Crystal; Space group; Theory; Bulk modulus [GPa]
BaGdSb; P4/nmm; r2SCAN meta-GGA; 37
tetragonal Tl2HgSnSe4; No. 121; r2SCAN meta-GGA; 27
Ga2AlN3; Imm2; r2SCAN meta-GGA; 201
orthorhombic Ag2MnSiSe4; No. 31; r2SCAN meta-GGA; 51